DFT-r2SCAN gives Ba<sub>2</sub>GeNi<sub>2</sub>P (space group Cmc2<sub>1</sub>, No. 36) a formation energy of -0.78 eV per atom. DFT-r2SCAN predicts that Sr2Si2H7 (space group P-3) has a formation energy of -0.25 eV per atom. DFT-r2SCAN predicts that InPt (space group P6<sub>3</sub>/mmc, No. 194) has a formation energy of -0.63 eV per atom. DFT-r2SCAN gives Pd<sub>16</sub>Si<sub>7</sub>Zr<sub>6</sub> (space group R3m, No. 160) a formation energy of -0.71 eV per atom. DFT-r2SCAN gives GePdTi<sub>6</sub> (space group Pm-3, No. 200) a formation energy of -0.40 eV per atom. DFT-HSE06 predicts that LaInN2 (space group Pmc21) has a formation energy of -0.61 eV per atom. DFT-r2SCAN gives ZnScGaTiO6 (space group P21/m) a formation energy of -2.74 eV per atom. DFT-r2SCAN gives H<sub>2</sub>K<sub>11</sub>La<sub>9</sub>O<sub>18</sub> (space group C2/m, No. 12) a formation energy of -2.57 eV per atom. HSEsol gives O<sub>8</sub>Sr<sub>3</sub>V<sub>2</sub> (space group R-3m, No. 166) a formation energy of -3.02 eV per atom. DFT-HSE06 predicts that CaHfO<sub>6</sub>ScY (space group Pc, No. 7) has a formation energy of -3.58 eV per atom. r2SCAN+rVV10 gives MgMo<sub>6</sub>S<sub>8</sub>Sr (space group P1, No. 1) a formation energy of -1.09 eV per atom. DFT-r2SCAN predicts that ordered Ta<sub>0.5</sub>Nb<sub>0.5</sub>B (space group Pmn2<sub>1</sub>, No. 31) has a formation energy of -0.86 eV per atom. r2SCAN+U predicts that BiMg<sub>2</sub>O<sub>12</sub>V<sub>3</sub> (space group C2/c, No. 15) has a formation energy of -2.27 eV per atom. r2SCAN+rVV10 predicts that Pt<sub>9</sub>Te<sub>7</sub> (space group R3m, No. 160) has a formation energy of -0.22 eV per atom. optB86b-vdW predicts that NPaS (space group Pnma, No. 62) has a formation energy of -1.91 eV per atom. r2SCAN0 predicts that Ba<sub>7</sub>Ca<sub>8</sub>LiO<sub>16</sub> (space group P1, No. 1) has a formation energy of -2.79 eV per atom. DFT-r2SCAN gives Bi3CuW3TeO16 (space group P1) a formation energy of -1.76 eV per atom. DFT-r2SCAN predicts that GeMoSi (space group Pnma, No. 62) has a formation energy of -0.31 eV per atom. HSEsol predicts that Ag16BiAl7B8Se32 (space group P-4) has a formation energy of -0.41 eV per atom. r2SCANh predicts that Ag<sub>15</sub>Al<sub>16</sub>GaS<sub>24</sub>Te<sub>8</sub> (space group P1, No. 1) has a formation energy of -0.80 eV per atom. DFT-r2SCAN predicts that C<sub>2</sub>Sm<sub>2</sub>W (space group P4<sub>2</sub>/mnm, No. 136) has a formation energy of -0.38 eV per atom. HSE06+D3 predicts that AsCs<sub>5</sub>Se<sub>4</sub> (space group P2<sub>1</sub>, No. 4) has a formation energy of -1.09 eV per atom. PBE0 predicts that Li10BaLa4Al4SiO20 (space group Cm) has a formation energy of -2.84 eV per atom. DFT-r2SCAN predicts that Ir<sub>8</sub>Rh (space group I4/mmm, No. 139) has a formation energy of -0.01 eV per atom. DFT-HSE06 gives SnO2 (space group Pbca) a formation energy of -1.63 eV per atom. Measurements on SnO2 (tetragonal, P42/mnm) find a formation enthalpy of -580.7 kJ/mol (298 K). DFT-r2SCAN gives F<sub>2</sub>O<sub>4</sub>TeY<sub>4</sub> (space group I4/mmm, No. 139) a formation energy of -3.76 eV per atom. DFT-r2SCAN gives Li<sub>2</sub>N<sub>5</sub>Ti<sub>4</sub> (space group P-3m1, No. 164) a formation energy of -1.62 eV per atom. DFT-r2SCAN predicts that Ac<sub>5</sub>Si<sub>3</sub> (space group I4/mcm, No. 140) has a formation energy of -0.51 eV per atom. DFT-r2SCAN predicts that KO<sub>2</sub>SiTe<sub>2</sub>Ti<sub>4</sub> (space group P4/mmm, No. 123) has a formation energy of -1.67 eV per atom. DFT-r2SCAN predicts that LiS<sub>6</sub>TaTe<sub>2</sub>W<sub>3</sub> (space group P6<sub>3</sub>/mmc, No. 194) has a formation energy of -0.88 eV per atom. DFT-r2SCAN gives Li<sub>7</sub>N<sub>24</sub>Zr<sub>16</sub> (space group Pmmm, No. 47) a formation energy of -1.66 eV per atom. DFT-r2SCAN predicts that B<sub>2</sub>TaV (space group Cmcm, No. 63) has a formation energy of -0.89 eV per atom.